Compound  Symmetry  System  Theory  Remark  Result  experiment
Cd3ZnO4  Pm  [001], [010] shear strain component = +1.8%  DFT-PBEsol  -  lowest zone-centre optic mode frequency (negative when imaginary) 46.70 cm^-1  -
Mg3Y  Pm-3m  -  DFT-r2SCAN  -  unit-cell parameter a 4.667 Å; density 2.644 g/cm³; mean NN distance 3.300 Å  -
V4Fe5CoAl2  I4/mmm  -  MACE-MPA-0 (machine-learned potential)  -  atomic volume 11.9 Å3/atom  -
MgZrCo  Cmcm  under 9 GPa pressure  PET-OMat-S (machine-learned potential)  -  atomic volume 16.8 Å3/atom  -
IrNiGe  P4/nmm  -  SevenNet-0 (machine-learned potential)  doubtful: it relaxed to a cell whose proportions differ from the given one's by over 8%  ΔE_f -0.22 eV/atom  -
TaMoS3Te  P3m1  (0001) in-plane biaxial strain of +2%, no out-of-plane cell relaxation  OFR2  -  calculated bandgap 0.00 eV  -
Mn2NiPt9  P-3m1  -  DFT-PBEsol  -  electronic density of states near the Fermi level (within about 0.4 eV) 1.093 states/eV per atom; spin polarisation near the Fermi level 1.77 %; maximum atom-resolved spin moment 3.726 μ_B  -
NbAgCo4  F-43m  lattice fixed to that of NbAgCu4  DFT-r2SCAN  doubtful; without LO-TO splitting  highest phonon wavenumber at q = 0 (without LO–TO splitting) 330 cm^-1  -
Lu2S2BrI  Pmm2  -  MVS  -  electron band mass 0.60 m₀  -
Au8SF6  R-3  -  PET-MAD-S 1.6 (machine-learned potential)  -  G_Hill 10.07 GPa; Young's modulus (Voigt–Reuss–Hill average) 29.08 GPa; elastic stiffness c11 103.3 GPa; elastic stiffness c12 85.20 GPa; elastic stiffness c13 79.73 GPa; elastic stiffness c33 95.17 GPa  -
Na2LaBiS4  P2/m  -  DFT-PBEsol  -  total (electronic + ionic) dielectric constant 27.6  -
MgAs2P2  P21/c  -  DFT-PBEsol  -  G_Hill 30.58 GPa; Young's modulus (Voigt–Reuss–Hill average) 77.06 GPa; maximum zone-centre vibrational frequency of the computational cell 414.3 cm^-1; enthalpy of mixing ΔH_mix from the P21/c end members MgP4 and MgAs4 33.69 meV/atom; ν_VRH 0.260; longitudinal sound speed in the polycrystalline material 5.050 km/s  -
InCu  P63/mmc  -  DFT-PBEsol  without LO-TO splitting  highest phonon wavenumber at q = 0 (without LO–TO splitting) 252 cm^-1  -
rock-salt PbSe  Fm-3m  +1.2% biaxial strain in the (110) plane  DFT-HSE06  -  calculated minimum direct band gap 0.833 eV; elastic strain energy 2.467 meV/atom; mean in-plane normal stress in the tension-positive convention 1.104 GPa  unstrained PbSe (rocksalt, Fm-3m): smallest direct gap = 0.29 eV (300 K, direct)
CdHgSb4S8  C2/m  -  r²SCAN+rVV10  -  ΔE_f -0.42 eV/atom  -
InAl2P3  I-4m2  under 4 GPa pressure  DFT-HSE06  -  calculated bandgap 2.18 eV  -
MnNi5  Cmmm  [100], [010] shear strain component = +1.12%  MACE-MPA-0 (machine-learned potential)  -  lowest zone-centre optic mode frequency (negative when imaginary) 159.3 cm^-1  -
HgMg2S2Se  R3m  -  DFT-r2SCAN  -  electron band mass 0.16 m₀  -
Zr4ZnSn  I422  -  DFT-PBEsol  -  electronic density of states near the Fermi level (within about 0.2 eV) 1.059 states/eV per atom; G_Hill 50.33 GPa; Young's modulus (Voigt–Reuss–Hill average) 131.1 GPa; elastic stiffness c11 151.8 GPa; elastic stiffness c12 87.22 GPa; elastic stiffness c13 89.19 GPa  -
Na2MgZrTe4  P2/m  -  DFT (LDA)  -  ΔE_f -0.90 eV/atom  -
AgPbAlTe3  Cm  -  DFT-PBEsol  -  calculated bandgap 0.73 eV  -
CrRu2Sn  R-3m  -  DFT-PBEsol  -  net magnetization 0.00 μ_B/atom  -
ZrTe  P-6m2  -1.5% uniaxial strain along [11-20]  WC  without LO-TO splitting  highest phonon wavenumber at q = 0 (without LO–TO splitting) 204 cm^-1  -
HfRuFe4  F-43m  -  DFT-HSE06  -  elastic stiffness c44 88.04 GPa; maximum atom-resolved spin moment 3.052 μ_B; ν_VRH 0.274; longitudinal sound speed in the polycrystalline material 5.418 km/s; transverse wave speed c_T in a polycrystalline solid 3.024 km/s; Debye characteristic temperature from elastic data 415.0 K  -
CuAgB2S2Se2  C2  -  DFT-HSE06  -  calculated bandgap 2.64 eV  -
KNaF2  R-3m  -  DFT-HSE06  -  calculated minimum direct band gap 5.622 eV  -
ZrSnO4  Cmmm  -  DFT-r2SCAN  -  density 6.037 g/cm³; mean NN distance 2.077 Å; unit-cell parameter a 6.804 Å; b-axis lattice constant 6.872 Å; c lattice constant 3.223 Å; shortest Sn nearest-neighbor distance 2.066 Å  -
NaCrTiS4  Cm  under 5 GPa pressure  MACE-MPA-0 (machine-learned potential)  -  atomic volume 18.6 Å3/atom  -
Hf2SnSSe5  P3m1  +1.6% axial strain in the [11-20] direction  GLLB-SC  -  calculated minimum direct band gap 1.665 eV  -
SrAuSF  P4/nmm  -  PET-MAD-S 1.6 (machine-learned potential)  -  lowest zone-centre optic mode frequency (negative when imaginary) -89.23 cm^-1  -
Mg4IrPdGe2  P-6m2  -  optB88-vdW  -  ΔE_f -0.49 eV/atom  -
Rh5Pd  P4/mmm  -  DFT-r2SCAN  -  ρ_ph(300 K) in the ab plane 8.008 μΩ-cm; ρ_ph(300 K) along c 9.835 μΩ-cm; electron-phonon coupling constant λ 0.444; 300 K electron mean free path 5.479 nm  -